Crystal; Case; Method; Remark; Result
AlH2(N(CH3)2)/W(110); -; r2SCAN+rVV10//rev-vdW-DF2; the same calculation in rev-vdW-DF2 missed its lab check; "E_ad (negative = bound) -3.97 eV; formation energy relative to Al(s), CH4(g), NH3(g) and H2(g) -1.22 eV"
acetic acid adsorbed on 4H-SiC(0001), with one OH on each top Si atom; coverage 1.02 per nm², intact; HSE06-D3//r2SCAN+rVV10; "not checked against measurements; an idealized termination"; energy of adsorption, negative when adsorption is favorable -0.61 eV
CF3 on fluorinated monoclinic HfO2(-111) with 18.3 F/nm²; not dissociated, surface concentration 0.76E14 cm-2; RPBE-D3//r2SCAN+rVV10; "not checked against measurements; the surface is metastable, as it has a lower form"; energy of adsorption, negative when adsorption is favorable -0.07 eV
W(NtBu)2(NMe2)2 adsorbed on bare anatase TiO2(101); not dissociated, surface concentration 0.52E14 cm-2; rev-vdW-DF2//r2SCAN+rVV10; not checked against measurements; energy of adsorption, negative when adsorption is favorable -1.56 eV